Within BEEF-vdW, monoclinic C6Cl4S6Os2 in C2/m, monoclinic (at 2 gigapascals) is found to have a calculated energy band gap of 1.8 eV.
Within r2SCAN, tetragonal Rh5Pt4 in I4/mmm, tetragonal (+1.5% strain applied along the [110] axis) is found to have a length of lattice vector a of 8.250 angstrom, a length of lattice vector c of 3.843 angstrom, a mass per unit volume of 16.44 g/cm^3, a mean nearest-neighbour (NN) spacing of 2.704 angstrom, a min. Rh–1NN distance of 2.676 angstrom and a longest Rh–X distance (X = first-shell neighbor) of 2.787 angstrom.
tetragonal PbSn2ZnTe4 in P4mm, tetragonal was studied in r2SCAN, where its length of lattice vector a equals 4.454 angstrom, its length of lattice vector c equals 12.62 angstrom, its mass per unit volume equals 6.766 g/cm^3, its mean nearest-neighbour (NN) spacing equals 2.972 angstrom, its min. Sn–1NN distance equals 2.945 angstrom and its longest Sn–X distance (X = first-shell neighbor) equals 3.643 angstrom.
Within MS-B86bl, SrMg2InGe in I4mm (at 4.5 GPa) is found to have a mean density of states in a window of roughly ±0.2 eV centred on EF of 0.250 states/eV per atom.
Within LDA, hexagonal WTi2S6 in P-6m2, hexagonal is found to have an atomic volume of 18 Å^3/atom.
orthorhombic MgAg2SnTe3Se in Amm2, orthorhombic (ordered, space group Cm, 42% unlike pairs) was studied in HSE06, where its calculated energy band gap equals 0.6 eV.
Within HSE06, monoclinic Ti2RhNi8 in C2/m, monoclinic (at the lattice parameters of V2RhNi8) is found to have a calculated energy band gap of 0.0 eV.
Within MACE-MPA-0 (machine-learned potential), triclinic Pb4Cu4TeSSe4 in P-1, triclinic ((100)-plane biaxial strain: +2.4%) is found to have an atomic volume of 25 Å^3/atom.
Within HSE06+D3, rhombohedral CIN in R3m, rhombohedral is found to have a length of lattice vector a of 7.069 angstrom, a length of lattice vector c of 5.861 angstrom, a mass per unit volume of 3.004 g/cm^3, a mean nearest-neighbour (NN) spacing of 1.439 angstrom, a min. I–1NN distance of 2.002 angstrom and a longest I–X distance (X = first-shell neighbor) of 2.002 angstrom. In experiments on it, a = 6.87, c = 6.02 Å (hexagonal).
Within PBEsol, coesite (SiO2) in C2/c (-2.4% uniaxial strain along [001]) is found to have an average electron effective mass of 0.47 m_e. Experimentally, SiO2 (amorphous) has an electron mass of 0.5 m_e (film, tunnelling effective mass, thermally grown thin oxide, Fowler-Nordheim tunnelling).
monoclinic Rh4NiPtAl6 in C2/m, monoclinic was studied in r2SCAN, where its ΘD (elastic) equals 460.8 K.
BaIrSiO6 in P312 (+4.5% shear strain between [0001] and [11-20]) was studied in PBEsol, where its net magnetic moment μ equals 0.1 μB/atom.
Al4P3Bi in I-42m was studied in GFN1-xTB (tight binding), where its lowest ω_opt(Γ) (< 0 if imaginary) equals 66.63 cm⁻¹.
tetragonal Mn4BC in P4/mbm, tetragonal was studied in HSE12s, where its mean density of states in a window of roughly ±0.4 eV centred on EF equals 0.486 states/eV per atom.
Within HSE06, Fe5Al3 in Cmmm (+1.5% uniaxial strain along [001], other dimensions held) is found to have a calculated energy band gap of 0.0 eV.
Within r2SCAN, tetragonal Sr4Hf3O10 in I4/mmm, tetragonal (at 10 gigapascals) is found to have an atomic volume of 14 Å^3/atom.
Fr2AsOF5 in I4mm (-0.8% uniaxial strain along [110]) was studied in MVS, where its calculated minimum direct band gap equals 4.665 eV.
Within PBEsol, tetragonal PtCo3Ag3Cu in P-4m2, tetragonal is found to have a mean density of states in a window of roughly ±0.2 eV centred on EF of 1.120 states/eV per atom, a spin polarization near the Fermi level of -74.13 %, a largest local spin magnetic moment μ_spin of 1.758 Bohr magnetons, a MCA energy (positive for easy-axis anisotropy) of -0.142 meV/atom, a Ku of -1.681 MJ/m³ and a μ_orb of the most magnetic element of 0.102 Bohr magnetons.
Within PBEsol, hexagonal MgNi2Te3 in P6322, hexagonal ((0001)-plane biaxial strain: -1.6%) is found to have a calculated energy band gap of 0.0 eV.
Within PBEsol, Y2CuGe6 in Amm2 (+1% uniaxial strain along [010]) is found to have a mean density of states in a window of roughly ±0.2 eV centred on EF of 0.231 states/eV per atom, a strain energy Es of 0.718 meV/atom and a uniaxial stress (+ tensile, − compressive) of 1.306 GPa.
rhombohedral CH6BF4N3 in R3m, rhombohedral (at 3 gigapascals) was studied in PBEsol+D3(BJ), where its average electron effective mass equals 2.03 m_e.
monoclinic VAu4 in C2/m, monoclinic ((001)-plane biaxial strain: -0.8%) was studied in PBEsol, where its length of lattice vector a equals 8.996 angstrom, its b equals 3.943 angstrom, its length of lattice vector c equals 6.412 angstrom, its mass per unit volume equals 17.12 g/cm^3, its mean nearest-neighbour (NN) spacing equals 2.787 angstrom and its min. V–1NN distance equals 2.798 angstrom.
Within r²SCAN-L, monoclinic Ge3SiC2 in Cm, monoclinic (at 5 gigapascals) is found to have a mean density of states in a window of roughly ±0.2 eV centred on EF of 0.060 states/eV per atom.
Within RPA@PBEsol, cubic Cr2CoGe in F-43m, cubic (remark: doubtful: it includes the strain energy of another functional's geometry) is found to have a formation energy of 0.0 eV atom⁻¹.